| Formula | Case | Theory | Transverse strain in the plane [%] |
|---|---|---|---|
| TaNbS2Se2 | sheet, +2% uniaxial strain along a shortest lattice vector | DFT-PBEsol | -0.371 |